Calculated properties

Compound	Symmetry	Functional	Result	measured
Ba2TiO4 (barium orthotitanate)	P2_1/c, monoclinic	HSE06	calculated minimum direct energy gap 5.87 eV; crystal density 5.15 g/cc; energy above the convex hull of competing phases -41 meV atom⁻¹	density = 5.3 g/cm³ (pycnometric)
SrCa5Sn3	P3m1, trigonal	HSE06	calculated minimum direct energy gap 0.96 eV	-